{"compound": "AgRhSnS4", "space_group": "Imma", "method": "DFT (r2SCAN)", "mh* along a [mₑ]": 0.39, "hole eff. mass (c direction) [mₑ]": 2.9, "effective mass of holes in the b direction [mₑ]": 4.3}
{"compound": "Ni2SnSe3", "space_group": "R-3m", "method": "r2SCAN+rVV10", "interband part of Im ε(ω) at a photon energy of 0.5 eV": 54, "interband part of Im ε(ω) at a photon energy of 0.75 eV": 23, "interband part of Im ε(ω) at a photon energy of 1 eV": 21, "interband part of Im ε(ω) at a photon energy of 1.25 eV": 32, "interband part of Im ε(ω) at a photon energy of 1.5 eV": 27, "interband part of Im ε(ω) at a photon energy of 2 eV": 23}
{"compound": "Sr4In2N", "space_group": "I41/amd", "method": "DFT (r2SCAN)", "optical dielectric constant (real part, 633 nm)": 2.5, "imaginary part of the dielectric constant at a wavelength of 633 nm": 17}
{"compound": "Sc2Au8Al", "space_group": "Immm", "method": "DFT (r2SCAN)", "Drude plasma energy ħΩ_p [eV]": 4.54, "RMS Fermi velocity [×10⁵ m/s]": 7.27, "ρ0λ product [×10⁻¹⁶ Ω m²]": 18.4, "minimum plasma energy ħω_p [eV]": 2.87, "ωp,max [eV]": 5.28, "electrical resistivity times electron mean free path (ρ·λ) for transport along the best axis [×10⁻¹⁶ Ω m²]": 13.6}
{"compound": "Fe2RhCl8", "space_group": "Cm", "method": "hybrid DFT (HSE06)", "calculated bandgap [eV]": 1.27}
{"compound": "TiVNi", "space_group": "P4/nmm", "method": "DFT (r2SCAN)", "interband part of Im ε(ω) at a photon energy of 0.5 eV": 76, "interband part of Im ε(ω) at a photon energy of 0.75 eV": 64, "interband part of Im ε(ω) at a photon energy of 1 eV": 38, "interband part of Im ε(ω) at a photon energy of 1.25 eV": 31, "interband part of Im ε(ω) at a photon energy of 1.5 eV": 27, "interband part of Im ε(ω) at a photon energy of 2 eV": 25}
{"compound": "Y2Rh3Al", "space_group": "R-3m", "method": "DFT (r2SCAN)", "worst-axis ρ0λ [×10⁻¹⁶ Ω m²]": 21.6}
{"compound": "Mg14CdZnO16", "space_group": "Pmmm", "method": "r2SCAN with spin–orbit coupling", "hole-band spin splitting [meV]": 0.00, "valence-band spin-splitting constant [eV Å]": 0.00, "conduction-electron spin splitting [meV]": 0.00, "conduction band spin splitting parameter αc [eV Å]": 0.00}